First-principles data

Q: What does transition-state theory on optB88-vdW//r2SCAN+rVV10 (no better than guessing on published processes) give for the initial uptake of HfCl4 after the inhibitor iodoethane (100 Pa; a full layer wherever it stays) on clean Ru(0001) compared with amorphous HfO2 with an OH density of 6.7 nm⁻² (p_precursor = 10 Pa) (remark: r2SCAN+rVV10 missed its lab check on sticking probabilities; first steps on ideal surfaces, not a film's selectivity; one patch of a glass that a learned potential made; the limits are for a further step that takes 1 s or no time; this approach missed its lab check on selectivity; uptake on HfO2 may be too high; uptake on Ru(0001) may be too high)?
A: The minimum log10 ratio of the uptake rate on Ru(0001) to that on HfO2 at 150 °C is -12.3, the minimum log10 ratio of the uptake rate on Ru(0001) to that on HfO2 at 250 °C is -13.0, the upper bound of log_10(r_Ru(0001)/r_HfO2), r = uptake rate, at 150 °C is -10.7 and the upper bound of log_10(r_Ru(0001)/r_HfO2), r = uptake rate, at 250 °C is -9.4.